First-principles data

At the HSE06 level, a defect pair of substitutional zirconium on the indium site and substitutional magnesium on the indium site (ZrIn–MgIn) in bixbyite In2O3 (charge +1, spin 1/2, on the In site with 6 O at a mean 2.18 Å and the In site with 6 O at a mean 2.19 Å, about C1 symmetry, nucleus: In with 6 O at 2.13 to 2.19 Å, 2.19 Å from the atom with the most spin) (remark: the isotropic part lacks core polarization) shows an isotropic hyperfine coupling constant a_iso for ¹¹⁵In of -159 MHz and an axial component of the ¹¹⁵In hyperfine tensor, (A∥ − a_iso)/2 of -3.99 MHz. At the r2SCAN on HSE06 geometries level, Pt on In's site in zinc-blende InP [F-43m] (charge +1, spin 1, about Cs symmetry, nucleus: In with 4 P at 2.55 to 2.61 Å, 4.17 Å from the atom with the most spin) (remark: the ground state is unsure; the isotropic part lacks core polarization; in a test radical the isotropic part was over 25% off the all-electron value) shows an isotropic hyperfine coupling constant a_iso for ¹¹⁵In of 61.9 MHz and an axial component of the ¹¹⁵In hyperfine tensor, (A∥ − a_iso)/2 of 6.62 MHz. At the r2SCAN on HSE06 geometries level, W on In's site next to a vacancy of In in InGaZnO4 [P2/m] (Ga and Zn ordered in rows, charge -1, spin 1/2, on the In site with 6 O at a mean 2.19 Å and the In site with 6 O at a mean 2.19 Å, about C1 symmetry, nucleus: In with 6 O at 2.09 to 2.25 Å, 3.27 Å from the atom with the most spin) (remark: sensitive to the k-mesh; the isotropic part lacks core polarization) shows an isotropic hyperfine coupling constant a_iso for ¹¹⁵In of 710 MHz and an axial component of the ¹¹⁵In hyperfine tensor, (A∥ − a_iso)/2 of 7.50 MHz. At the PBEsol on HSE06 geometries level, a defect pair of substitutional magnesium on the gallium site and substitutional indium on the gallium site (MgGa–InGa) in wurtzite GaN (charge 0, spin 1/2, about C1 symmetry, nucleus: In with 4 N at 2.07 to 2.13 Å, part of the defect, 4.6 Å from the atom with the most spin) (remark: may not be the lowest state of this charge; the cell is far too small for this state; not a gapped ground state in this method; sensitive to the k-mesh; the isotropic part lacks core polarization) shows an isotropic hyperfine coupling constant a_iso for ¹¹⁵In of -27.8 MHz and an axial component of the ¹¹⁵In hyperfine tensor, (A∥ − a_iso)/2 of 1.99 MHz. At the r2SCAN on HSE06 geometries level, a defect pair of substitutional tin on the hafnium site and substitutional indium on the hafnium site (SnHf–InHf) in monoclinic HfO2 [No. 14] (charge 0, spin 1/2, about C1 symmetry, nucleus: In with 7 O at 2.10 to 2.38 Å, part of the defect, 2.22 Å from the atom with the most spin) (remark: a lower, rearranged state exists; the isotropic part lacks core polarization) shows an isotropic hyperfine coupling constant a_iso for ¹¹⁵In of -68.3 MHz and an axial component of the ¹¹⁵In hyperfine tensor, (A∥ − a_iso)/2 of -1.72 MHz.